crystal	space group	case	functional	remark	result
Ge4WO11	No. 2	-	HSE06 hybrid DFT	-	calculated bandgap 4.0 eV
ScY2Rb3Se3S3	No. 8	-	r2SCAN meta-GGA	-	mass density 4.01 g/cc; decomposition energy (negative if stable) 14 meV/atom; cohesive energy 4.61 eV per atom
V2SiTe4	No. 2	-	HSE06 hybrid DFT	-	calculated direct band gap 1.37 eV
AlCuSi2As4	No. 82	-	DD-RSH-CAM with spin-orbit coupling	-	calculated bandgap 1.4 eV
TiBi8F6(112) slab	No. 129	-	r2SCAN meta-GGA	perhaps lowered by a distortion	E_surf 0.1 J m⁻²
Rb3Ba4AgHf2Zr2Nb4O24	Cmm2	-	r2SCAN meta-GGA	-	volume 14 Å³/atom
Al3Sc2La3O12	No. 230	-	r2SCAN meta-GGA	-	mass density 5.03 g/cc; decomposition energy (negative if stable) 24 meV/atom; cohesive energy 6.89 eV per atom
Mo2NaO4	No. 2	temperature: 900, bands: hse06, carriers: electrons, doping: 19	r2SCAN's bands fitted to HSE06's (with spin-orbit coupling)	-	E_g used (HSE06+SOC) 0.78 eV